Within rev-vdW-DF2, monoclinic HfZrSe2Te2 (space group #10) (fixed HfPtSe2Te2 cell) is found to have an electronic DOS in a window of about ±0.2 eV centered on the Fermi energy of 0.234 states/eV per atom.

Within PET-OMat-S (machine-learned potential), rhombohedral GaSbSTe2 (space group #160) is found to have a mean atomic volume of 27.2 Å3/atom.

Within GW (G0W0@PBE), Ru4GeSi3 (space group R3) (+1.5% uniaxial strain along [0001]) (remark: doubtful: the step to a band edge, which was taken from another method's bands, may not hold here) is found to have a calculated minimum direct band gap of 0.342 eV.

Within GGA-PBE, monoclinic RuVO4 (space group #14) (remark: doubtful: it includes the strain energy of another functional's geometry) is found to have an E_form of -1.59 eV atom⁻¹.